Calculated properties

Compound  System  Method  Remark  Transition-state energy (relative to the separated reactants) [eV]  Activation barrier (from the adsorbed state) [eV]  Reaction energy (from the separated reactants to the adsorbed products) [eV]  Reaction energy (from the separated reactants to the separated products) [eV]
methylated amorphous SiO2 as a model for SiOCH, with 2.8 Si–CH3 nm⁻² and 1.4 OH nm⁻²  reaction O-H* + MoO2Cl2 → O-MoO2Cl* + HCl at a full inhibitor layer of acetylacetone (enol) (bound by Hacac + OH* → C5H7O2* + H2O; 0.7 per nm²), 1.45 nm² surface unit cell  rev-vdW-DF2//r2SCAN+rVV10  not checked against measurements; one patch of a glass that a learned potential made; the slab may have a lower form  1.40  1.81  0.39  0.79